Computed values

- Pd_i in a-SiN:H ([H] = 20 at.%), charge state +2, EF at midgap, averaged over the lowest-energy site of each cell: DD-PBE0 on r²SCAN geometries (remark: not checked against measurements; the glass is a bond-switching model; the guest binds to a flaw of the glass in some cells) solution energy (atomic Pd reference) 0.00 eV